[r²SCAN shifted to the HSE06 gap] PbGaO(BO3) (space group Pnma): refractive index at long wavelengths = 1.99, electronic permittivity = 3.97, refractive index at 589 nm = 2.04, birefringence at long wavelengths = 0.105, birefringence at 589 nm = 0.124, Abbe number = 28
[r²SCAN shifted to the HSE06 gap] La3YZr4O14 (space group R-3m): refractive index at long wavelengths = 2.03, electronic permittivity = 4.11, refractive index at 589 nm = 2.06, birefringence at long wavelengths = 0.000, birefringence at 589 nm = 0.000, Abbe number = 40
[r²SCAN shifted to the HSE06 gap] Sr2ScF7 (space group P21/c): refractive index at long wavelengths = 1.51, electronic permittivity = 2.27, refractive index at 589 nm = 1.51, birefringence at long wavelengths = 0.006, birefringence at 589 nm = 0.007, Abbe number = 98
[r²SCAN+rVV10 shifted to the HSE06 gap] C7H3BrFNO3 (space group P21): refractive index at long wavelengths = 1.84, electronic permittivity = 3.39, refractive index at 589 nm = 1.92, birefringence at long wavelengths = 0.374, birefringence at 589 nm = 0.440, Abbe number = 14
[r²SCAN+rVV10 shifted to the HSE06 gap] RbSnSbTe3 (space group P21/m): refractive index at long wavelengths = 3.65, electronic permittivity = 13.3, refractive index at 589 nm = 4.20, birefringence at long wavelengths = 0.982, birefringence at 589 nm = 0.836, onset of direct absorption at 1 per μm = 1.12 eV
[r²SCAN+rVV10 shifted to the HSE06 gap] KNa2GdBr6 (space group R3): refractive index at long wavelengths = 1.67, electronic permittivity = 2.80, refractive index at 589 nm = 1.70, birefringence at long wavelengths = 0.002, birefringence at 589 nm = 0.002, Abbe number = 42
[r²SCAN+rVV10 shifted to the HSE06 gap] Cs3BiU2S9 (space group P-3m1): refractive index at long wavelengths = 3.10, electronic permittivity = 9.61, refractive index at 589 nm = 2.91, birefringence at long wavelengths = 0.121, birefringence at 589 nm = 0.432, onset of direct absorption at 1 per μm = 1.27 eV
[r²SCAN shifted to the HSE06 gap] HoWO4Br (space group P-1): refractive index at long wavelengths = 1.96, electronic permittivity = 3.83, refractive index at 589 nm = 2.00, birefringence at long wavelengths = 0.101, birefringence at 589 nm = 0.110, Abbe number = 31
[r²SCAN+rVV10 shifted to the HSE06 gap] C22H20CdN6O10 (space group P-1): refractive index at long wavelengths = 1.83, electronic permittivity = 3.34, refractive index at 589 nm = 1.91, birefringence at long wavelengths = 0.563, birefringence at 589 nm = 0.695, Abbe number = 11
[r²SCAN shifted to the HSE06 gap] K4Mg3H10 (space group I4/mmm): refractive index at long wavelengths = 1.74, electronic permittivity = 3.03, refractive index at 589 nm = 1.78, birefringence at long wavelengths = 0.001, birefringence at 589 nm = 0.001, Abbe number = 24
[r²SCAN+rVV10 shifted to the HSE06 gap] Cs4CaBr6 (space group R-3c): refractive index at long wavelengths = 1.68, electronic permittivity = 2.82, refractive index at 589 nm = 1.71, birefringence at long wavelengths = 0.010, birefringence at 589 nm = 0.011, Abbe number = 37
[r²SCAN+U shifted to the HSE06 gap] RbFeF3 (space group Cmmm): refractive index at long wavelengths = 1.53, electronic permittivity = 2.35, refractive index at 589 nm = 1.55, birefringence at long wavelengths = 0.013, birefringence at 589 nm = 0.013, Abbe number = 73